With PBE0-D3(BJ)/SMD//B3LYP-D4, we obtain for Si cluster model Si(SiH₃)(OH)F-SiH₃ undergoing Si-Si oxidation by aqueous peroxyacetic acid (stepwise oxidative pathway, 1 M etchant, 3 added explicit waters) (remark: this method missed its lab check) a Gibbs energy barrier at 25 °C (largest rise from the reactants or any minimum reached first) of 50.6 kJ/mol and a log10 of the Eyring rate per bond in s⁻¹ (25 °C, 1 mol/L of etchant) of 3.9.
Calculations on the aqueous cleavage of the Si-Si bond of Si(SiH3)(OH)2-SiH3 (a cluster model of silicon) by HCl (3 further explicit waters, etchant at 1 mol/L, its parts already together, direct path with no adduct) with DLPNO-CCSD(T)/CBS//B3LYP-D4 plus ωB97M-V/SMD solvation (remark: this method missed its lab check) yield a Gibbs energy barrier at 25 °C (largest rise from the reactants or any minimum reached first) of 115.4 kJ/mol and a log10 of the Eyring rate per bond in s⁻¹ (25 °C, 1 mol/L of preassociated etchant) of -7.4.
Calculations on the oxidation of the Ge-Si bond in the SiGe cluster model GeH(SiH₃)(OH)-SiH₃ by aqueous peracetic acid (extra explicit H2O: 3, etchant: 1 M, path: alternative to the lowest found, mechanism: one-step oxidation) with LC-ωPBE-D3(BJ)/SMD//B3LYP-D4 (remark: this method missed its lab check; ωB97M-V's barriers for Ge and SiGe are far above those from measured etch rates) yield a Gibbs energy barrier at 25 °C (largest rise from the reactants or any minimum reached first) of 99.1 kJ/mol.
With PBE0-D3(BJ)/SMD//B3LYP-D4, we obtain for OH⁻-mediated Ga–As bond scission in the GaAs model cluster Ga(OH)₂(H₂O)-AsH₂ in water (4 additional explicit water molecules, 1 M etchant, hydrolysis) (remark: this method missed its lab check; rough, as its top isn't a saddle; the metal has fewer neighbors than in many solids, so may react far more easily than its film; the metal may hold too few waters; ωB97M-V's barriers on metals are below measured ones) a Gibbs energy barrier at 25 °C (largest rise from the reactants or any minimum reached first) of 83.1 kJ/mol and a log10 of the Eyring rate per bond in s⁻¹ (25 °C, 1 mol/L of etchant) of -1.8.
Calculations on B–O bond scission by H₃PO₄(aq) in the B(OH)F-OSi(OH)₃ cluster model of borosilicate glass (explicit solvation by 3 further H2O, 1 mol dm⁻³ etchant, associative mechanism as an alternative to the lowest route found) with LC-ωPBE-D3(BJ)/SMD//B3LYP-D4 (remark: this method missed its lab check) yield a Gibbs energy barrier at 25 °C (largest rise from the reactants or any minimum reached first) of 55.7 kJ/mol.
Calculations on the reaction in which H₂O₂ in water oxidizes the germanium–silicon bond of the SiGe model cluster Ge(SiH₃)(OH)₂-SiH₃ (stepwise oxidative pathway, 1 M etchant, 3 added explicit waters) with DLPNO-CCSD(T)/CBS//B3LYP-D4 plus ωB97M-V/SMD solvation (remark: this method missed its lab check; ωB97M-V's barriers for Ge and SiGe are far above those from measured etch rates) yield a Gibbs energy barrier at 25 °C (largest rise from the reactants or any minimum reached first) of 98.0 kJ/mol and a log10 of the Eyring rate per bond in s⁻¹ (25 °C, 1 mol/L of etchant) of -4.4.
Calculations on aqueous-phase Si–C scission by OH⁻ in the Si(CH₂SiH₃)(OH)₂-CH₂SiH₃ cluster model of SiC or SiCO (associative pathway, 3 additional explicit waters, etchant concentration 1 mol/L) with LC-ωPBE-D3(BJ)/SMD//B3LYP-D4 (remark: this method missed its lab check) yield a Gibbs energy barrier at 25 °C (largest rise from the reactants or any minimum reached first) of 127.3 kJ/mol and a log10 of the Eyring rate per bond in s⁻¹ (25 °C, 1 mol/L of etchant) of -9.5.
With LC-ωPBE-D3(BJ)/SMD//B3LYP-D4, we obtain for the aqueous cleavage of the Ge-Si bond of Ge(SiH3)(OH)2-SiH3 (a cluster model of SiGe) by HF with H3O⁺ (3 further explicit waters, etchant at 1 mol/L, its parts already together, an alternative to the lowest path found, associative path) (remark: this method missed its lab check; ωB97M-V's barriers for Ge and SiGe are far above those from measured etch rates) a Gibbs energy barrier at 25 °C (largest rise from the reactants or any minimum reached first) of 180.0 kJ/mol.